Calculated properties

| Formula | Symmetry | Case | Method | Calculated gap between filled and empty levels [eV] | Net spin moment of the cell [μB] | Largest spin moment on one atom [μB] |
|---|---|---|---|---|---|---|
| La$_{2}$OS$_{2}$ | Ibam, orthorhombic | N$_{\mathrm{O}}$, sublattice concentration 1/6 | HSE06 hybrid DFT | 1.081 | 1 | 0.669 |